First-principles data

Si(100)-(2×1), with one Cl on each dimer atom, reaction Cl* + AsH3 → AsH2* + HCl, 1.18 nm² cell / ωB97M-V//r2SCAN+rVV10 (remark: r2SCAN+rVV10 missed its lab check on barriers) / reaction barrier from the adsorbed state: 1.23 eV / saddle-point energy relative to the isolated reactants: 1.06 eV
bare TiN(100), reaction [C5H4N]* + Ru(PhEt)(Et-chd) → [C5H4N]Ru(PhEt)* + Et-chd (Ru(PhEt)(Et-chd) = (1-ethyl-1,4-cyclohexadiene)(ethylbenzene)ruthenium) at a full inhibitor layer of pyridine (bound by pyridine → C5H4N* + ½ H2; 4.5 per nm²), 1.78 nm² cell / optB88-vdW//r2SCAN+rVV10 (remark: not checked against measurements; from a constrained structure, not a true saddle; its electronic state is in doubt) / reaction barrier from the adsorbed state: 6.14 eV
methylated amorphous SiO2 with 2.8 Si-CH3/nm² and 1.4 OH/nm² (model of SiOCH), reaction OH* + BuSH → SBu* + H2O (BuSH = butanethiol), 1.45 nm² cell / HSE06-D3(BJ)//r2SCAN+rVV10 (remark: r2SCAN+rVV10 missed its lab check on barriers; one patch of a glass that a learned potential made; the slab may have a lower form) / reaction barrier from the adsorbed state: 1.77 eV / saddle-point energy relative to the isolated reactants: 0.89 eV
OH-terminated amorphous HfO2 (6.7 OH/nm²), reaction O-H* + AlCl3 → O-AlCl2* + HCl (first ligand exchange), 1.19 nm² cell / RPBE//r2SCAN+rVV10 (remark: r2SCAN+rVV10 missed its lab check on barriers; a higher saddle may lie on the way; a more strongly bound state lies off this path; one patch of a glass that a learned potential made) / energy barrier measured from the adsorbed state: 1.15 eV / overall reaction barrier, maximum energy rise from any state to a subsequent state, including product desorption: 1.15 eV
a-Al2O3 with a surface OH coverage of 7.2 per nm², reaction O-H* + Mo(NtBu)2(NMe2)2 → O-Mo(NtBu)2(NMe2)* + HNMe2 (Mo(NtBu)2(NMe2)2 = bis(tert-butylimido)bis(dimethylamido)molybdenum) at a full inhibitor layer of aniline (bound by aniline + OH* → C6H6N* + H2O; 4.5 per nm²), 1.11 nm² cell / optB88-vdW//r2SCAN+rVV10 (remark: not checked against measurements; a surface atom is drawn up, over an unknown barrier; crowded by its periodic images; from a constrained structure, not a true saddle; one patch of a glass that a learned potential made; the slab has a lower form) / reaction barrier from the adsorbed state: 10.84 eV
fluorine-terminated 4H-SiC(0001) with one Si-F bond per top-layer Si atom, etch step (*C)3SiF + HF(g) → (*C)2SiF2 + *CH (HF breaking the Si-C back bond), 0.98 nm² cell / r2SCAN+rVV10 (remark: this method missed its lab check on barriers; on the hexagonally stacked one of this polytype's two terraces) / activation energy Ea with respect to the adsorbed reactant state: 2.53 eV / ΔETS vs. isolated reactants: 2.43 eV / backward barrier: 1.35 eV
a-Si3N4 with an areal density of 4.3 per nm² for NH2 and 4.3 per nm² for NH, reaction NH2* + toluidine → C7H8N* + NH3 (toluidine = p-toluidine), 1.16 nm² cell / optB88-vdW//r2SCAN+rVV10 (remark: r2SCAN+rVV10 missed its lab check on barriers; crowded by its periodic images; its edge-sharing tetrahedra may be unusually reactive; one patch of a glass that a learned potential made; the slab has a lower form) / reaction barrier from the adsorbed state: 1.73 eV / saddle-point energy relative to the isolated reactants: 0.74 eV
bare W(110), reaction HfCp(NMe2)3 → C11H22HfN3* + H* (by C-H scission; HfCp(NMe2)3 = (cyclopentadienyl)tris(dimethylamido)hafnium) at a full inhibitor layer of 1,3-dimethylimidazol-2-ylidene (bound by IMe → C5H7N2* + ½ H2; 3.4 per nm²), less one molecule per cell,, 1.48 nm² cell / rev-vdW-DF2//r2SCAN+rVV10 (remark: not checked against measurements; its electronic state is in doubt) / reaction barrier from the adsorbed state: 0.42 eV